{"formula": "wurtzite GaN", "sg": "P63mc", "case": "Os on Ga's site, charge +2, spin 1/2, about Cs symmetry, nucleus: Ga with 4 N at 1.93 to 2.03 Å, 3.27 Å from the atom with the most spin, mean of 2 alike", "xc": "HSE06", "remark": "the isotropic part lacks core polarization", "gallium-69 contact hyperfine constant [MHz]": 18.1, "dipolar hyperfine coupling T(⁶⁹Ga) (A∥ = A_iso + 2T) [MHz]": 4.72}
{"formula": "cubic GaAs", "case": "N substitutional on As complexed with an O substitutional on As, charge 0, spin 1/2, about Cs symmetry, nucleus: Ga with 4 As at 2.45 to 2.46 Å, 4.06 Å from the atom with the most spin, mean of 2 alike", "xc": "HSE06", "remark": "this charge is never the stable one; the isotropic part lacks core polarization", "gallium-69 contact hyperfine constant [MHz]": 83.4, "dipolar hyperfine coupling T(⁶⁹Ga) (A∥ = A_iso + 2T) [MHz]": 5.22}
{"formula": "monoclinic Ga2O3", "case": "Sn substitutional on Ga complexed with a Ga vacancy, charge -1, spin 1/2, on the Ga site with 4 O at a mean 1.84 Å and the Ga site with 4 O at a mean 1.84 Å, about Cs symmetry, nucleus: Ga with 4 O at 1.83 to 1.86 Å, 3.27 Å from the atom with the most spin, mean of 2 alike", "xc": "DD-PBE0 on HSE06 geometries", "remark": "this charge is never the stable one; the isotropic part lacks core polarization", "gallium-69 contact hyperfine constant [MHz]": -3.46, "dipolar hyperfine coupling T(⁶⁹Ga) (A∥ = A_iso + 2T) [MHz]": 0.40}